DFT results

Formula; Symmetry; Functional; Remark; Result
SnAgLu; No. 216; r²SCAN; -; formation energy -0.52 eV atom⁻¹
monoclinic double perovskite NbNdBa2O6; No. 12; HSE06; 4f levels left out; computed min. direct gap 4.69 eV
Na2DyScSe4; R-3m; r²SCAN+rVV10; -; "calculated density 4.96 g/cm^3; energy above the lowest-energy combination of other phases 10 meV atom⁻¹"
MoVC2; No. 194; r²SCAN; -; V/N 9.9 Å^3/atom
DyPd2Pb; Fm-3m; r²SCAN; 4f moments left out; total magnetic moment per atom 0.00 Bohr magnetons per atom
In4PdSr; No. 63; r²SCAN; -; total magnetic moment per atom 0.00 Bohr magnetons per atom
In2PtSe4; No. 12; r²SCAN+rVV10; -; total magnetic moment per atom 0.00 Bohr magnetons per atom
CrInTeO6; No. 102; r²SCAN; -; formation energy -1.69 eV atom⁻¹